crystal & symmetry & functional & volume [Å³ per atom] \\
\hline
monoclinic Ag$_{16}$Hg$_8$CrSn$_7$Se$_8$S$_{24}$ & Cm & r2SCAN+rVV10 & 24.7 \\